DFT results

We ran HSE06//r2SCAN+rVV10 on the removal of one surface atom as H2O(g) on initially bare a-HfO2 with 10.0 HBr adsorbed per nm² (lateral cell area of 1.20 nm²) (remark: not checked against measurements; a rebuilt layer, which a real surface needn't reach; an upper bound; one patch of a glass that a learned potential made) and found that its E_removal (easiest site found, any ligands from the surface) is 1.07 eV.
When the removal of one surface atom as SiCl4(g) on Si(111):H with one H on every top-layer Si atom, after uptake of 5.2 HCl per nm² (lateral cell area of 1.15 nm²) is calculated with HSE06//r2SCAN+rVV10 (remark: not checked against measurements; a rebuilt layer, which a real surface needn't reach; an upper bound), the E_removal (easiest site found, any ligands from the surface) is 0.94 eV.
When the removal of one surface atom as AlCl3(g) on AlN (0001) face bearing NH3 on one in four first-layer Al atoms and NH2 on all the others, once Cl has displaced 6.0 NH2/nm² (lateral cell area of 1.00 nm²) is calculated with HSE06//r2SCAN+rVV10 (remark: not checked against measurements; a rebuilt layer, which a real surface needn't reach; an upper bound; the polar slab has an unscreened field), the E_removal (easiest site found, any ligands from the surface) is 4.44 eV.
When the removal of one surface atom as Al(g) on Al(100) + 25.1 O/nm² (adsorbed on the bare surface) (lateral cell area of 1.27 nm²) is calculated with RPBE//r2SCAN+rVV10 (remark: not checked against measurements; a rebuilt layer, which a real surface needn't reach; an upper bound), the E_removal (easiest site found, any ligands from the surface) is 3.93 eV.
When the removal of one surface atom as AlBr3(g) on alpha-Al2O3 (0001) bearing 15.3 bridging OH per nm², with 10.2 OH per nm² replaced by Br (lateral cell area of 1.37 nm²) is calculated with r2SCAN+rVV10 (remark: not checked against measurements; a rebuilt layer, which a real surface needn't reach; an upper bound), the E_removal (easiest site found, any ligands from the surface) is 1.18 eV.
We ran r2SCAN+rVV10 on the removal of one surface atom as CuO(g) on Cu(111) + 27.3 O/nm² (adsorbed on the bare surface) (lateral cell area of 0.66 nm²) (remark: not checked against measurements; a rebuilt layer, which a real surface needn't reach; an upper bound) and found that its E_removal (easiest site found, any ligands from the surface) is 5.97 eV.
We ran RPBE//r2SCAN+rVV10 on the removal of one surface atom as TiF4(g) on TiN(100) surface carrying 16.8 adsorbed fluorine atoms per nm², with no adsorbates beforehand (lateral cell area of 0.71 nm²) (remark: not checked against measurements; a rebuilt layer, which a real surface needn't reach; an upper bound; the slab may be too thin) and found that its E_removal (easiest site found, any ligands from the surface) is 2.73 eV.
When the removal of one surface atom as GeCl(g) on (2×1)-reconstructed Si0.5Ge0.5(100) surface with every dimer atom capped by a single Cl, after adsorbing 1.6 × 10¹⁴ O atoms/cm² (lateral cell area of 1.23 nm²) is calculated with HSE06//r2SCAN+rVV10 (remark: not checked against measurements; a rebuilt layer, which a real surface needn't reach; an upper bound; one random arrangement of the alloy), the E_removal (easiest site found, any ligands from the surface) is 3.95 eV.
When the removal of one surface atom as H2O(g) on hydroxylated bixbyite In2O3(111), with 3.4 bridging OH per nm², after adsorbing 1.1 HF per nm² (1.78 nm² cell) is calculated with HSE06//r2SCAN+rVV10 (remark: not checked against measurements; a rebuilt layer, which a real surface needn't reach; an upper bound), the E_removal (easiest site found, any ligands from the surface) is 1.15 eV.
When the removal of one surface atom as RuF(g) on O-precovered Ru(0001) (θ_O = 0.25 ML, hcp hollows, 2×2) with F adsorbed at 7.9 atoms/nm² (lateral cell area of 1.01 nm²) is calculated with rev-vdW-DF2//r2SCAN+rVV10 (remark: not checked against measurements; an upper bound), the E_removal (easiest site found, any ligands from the surface) is 7.16 eV.
We ran rev-vdW-DF2//r2SCAN+rVV10 on the removal of one surface atom as GeBr(g) on initially bare Ge(100), with buckled dimers (p(2×2)), after adsorbing 0.8 HBr per nm² (1.28 nm² cell) (remark: not checked against measurements; an upper bound) and found that its E_removal (easiest site found, any ligands from the surface) is 4.24 eV.
When the removal of one surface atom as H2O(g) on OH-terminated a-InGaZnO4 with 5.2 HF/nm² adsorbed (rearranged structure) (lateral cell area of 1.16 nm²) is calculated with RPBE//r2SCAN+rVV10 (remark: not checked against measurements; a rebuilt layer, which a real surface needn't reach; an upper bound; one patch of a glass that a learned potential made), the E_removal (easiest site found, any ligands from the surface) is 0.46 eV.